Calculated properties

r2SCAN+rVV10 gives a C atom (in a molecule with no bond to the surface; bonded to 3 H and C; one of 2 alike) of intact adsorbed acetylacetone (enol) on α-cristobalite SiO2(101) with 4.9 single silanols per nm² (coverage 0.61 per nm²) a smallest bond length d(C–H) of 1.09 Å, a maximum C–H bond length of 1.10 Å, a C-C bond distance of 1.49 Å and a height above the topmost non-hydrogen atom of the adsorbate-free surface of 1.3 Å.
r2SCAN+rVV10 predicts that a C atom (in C6H19N2Si, which has no bond to the surface; bonded to 3 H and N; C-N 1.46 Å) of reacted SiMe2(NMe2)2 (turned into C6H19N2Si (with H from the slab, with no bond to the surface)) on Ru(0001) with 1 ML of H in fcc sites (coverage 0.99 × 10¹⁴ cm⁻²) (remark: other products may be lower) has a smallest bond length d(C–H) of 1.09 Å, a maximum C–H bond length of 1.10 Å and a height above the topmost non-hydrogen atom of the adsorbate-free surface of 3.7 Å.